Computed values

crystal & symmetry & system & functional & remark & result & lab value \\
\hline
In$_5$SrY$_4$ & P4/mmm & (1 1 0) slab, 10.6 Å film & HSE06 & - & DOS near E$_F$ (about ±0.2 eV) 0.490 states/eV per atom & - \\
Al$_3$CuNi$_2$ & P2$_1$/m & neutral copper-on-nickel antisite defect (site 2 of 2), 24-atom cell & PBEsol & - & DOS near E$_F$ (about ±0.4 eV) 0.270 states/eV per atom & - \\
In$_3$Pd$_7$ & C2/m & - & PBEsol & - & elastic Debye temperature θ$_D$ 291.9 K & - \\
Fe$_4$RuZr$_5$ & P4/mmm & (1 1 0) slab, 8.9 Å film & PBEsol & - & γ$_{surf}$ 2.23 J/m2 & - \\
Cs4IrO4 & C2/m & (010) surface, 6.7 Å film & PBEsol & - & electron affinity 0.87 eV & - \\
Cr$_3$HfN$_6$Ti$_2$ & P3m1 & substitutional nickel impurity at the chromium site (site 1 of 3), 1 in 12 & r2SCAN & doubtful: two programs disagree under PBEsol & near-E$_F$ spin polarization -12.81 %; total magnetization of the cell 31.32 Bohr magnetons & - \\
ScSi2TaO8 & I-4 & Hf substituting for Sc, 1 in 4 & OFR2 & - & total magnetization of the cell 0.998 Bohr magnetons; highest spin moment of any atom 0.194 Bohr magnetons & - \\
rubidium calcium trichloride & P4/mbm & (1 0 0) slab, 11.1 Å film & PET-MAD-S 1.6 (machine-learned potential) & - & γ$_{surf}$ 0.30 J/m2 & - \\
Ag$_2$S$_3$SnTeZn & P1 & substitutional selenium impurity at the sulfur site (site 2 of 2), 1 in 15 & HSE06 & doubtful: it includes the strain energy of another functional's geometry & substitution energy E$_{sub}$ 0.03 eV & - \\
FeNi$_9$Zr$_2$ & P4/mmm & neutral iron vacancy, 48-atom cell, from the pure elements & PBEsol & - & E$_f$ 1.87 eV & - \\
As$_6$In$_8$PSb & Cm & substitutional cadmium impurity at the indium site (site 8 of 8), 1 in 16 & LDA & - & computed E$_{LUMO}$ − E$_{HOMO}$ 0.000 eV & - \\
SrBiO2Br & P21/m & (010) surface, 10.6 Å film & HSE06 & - & γ$_{surf}$ 0.47 J/m2 & - \\
W7Mo5 & C2/m & - & EAM (force field) & without LO-TO splitting & ω$_{max}$(Γ) 268 cm-1 & - \\
2H-tantalum(IV) selenide & - & substitutional gadolinium impurity at the tantalum site, 1 in 8 & SCAN+rVV10 & - & DOS near E$_F$ (about ±0.4 eV) 0.467 states/eV per atom; near-E$_F$ spin polarization 4.55 %; total magnetization of the cell 7.014 Bohr magnetons; highest spin moment of any atom 6.883 Bohr magnetons & - \\
In$_7$Zn & Fm$\bar{3}$m & substitutional magnesium impurity at the zinc site, 1 in 4 & r2SCAN+rVV10 & doubtful & DOS near E$_F$ (about ±0.4 eV) 0.494 states/eV per atom & - \\
Ag$_4$Au & - & (001)-oriented film, about 10 Å thick ({100} on the underlying cubic axes), with Cu for the outermost Ag & LDA (VWN) & - & DOS near E$_F$ (about ±0.2 eV) 0.252 states/eV per atom & - \\
NbNi$_2$ & I4/mmm & neutral nickel vacancy, 27-atom cell, Ni-rich & mBEEF & doubtful: it includes the strain energy of another functional's geometry & E$_f$ 1.85 eV & - \\
BiLa$_3$NP & P2$_1$/m & (0 1 0) slab, 8.6 Å film & optPBE-vdW & - & electron affinity 2.75 eV & - \\
calcium silicon nitride & I$\bar{4}$2d & neutral calcium vacancy, 64-atom cell & r2SCAN & - & computed widest gap in the density of states around E$_F$ 4.283 eV; computed E$_{LUMO}$ − E$_{HOMO}$ 0.000 eV & undoped CaSiN2 (orthorhombic, Pbca): optical gap = 4.16 eV (approximate value, diffuse reflection spectrum) \\
Ti2Pt & I4/mmm & Co substituting for Pt, 1 in 9 & r2SCAN & - & lattice constant a 3.126 Å; lattice parameter c 9.630 Å; mean distance between the dopant and its 8 nearest neighbours 2.678 Å; volume change per atom -1.116 % & - \\
Ag$_5$PZn & P4/mmm & - & r2SCAN & - & average volume per atom 17.5 Å³ per atom & - \\
CMoS & Cmc2$_1$ & (0 1 0) slab, 10.1 Å film & r2SCAN & - & DOS near E$_F$ (about ±0.2 eV) 0.290 states/eV per atom & - \\
CoFe$_2$Ni & Pmmm & (1 1 0) slab, 8.1 Å film & PBEsol & - & average nearest-neighbour interatomic distance 2.435 Å; slab thickness between the outermost nuclei 6.051 Å; shortest interatomic distance d$_{min}$ 2.424 Å & - \\
Hg$_2$MgSSe$_2$ & Cmc2$_1$ & - & LDA & doubtful: it includes the strain energy of another functional's geometry & ΔH$_f$ -0.57 eV atom⁻¹ & - \\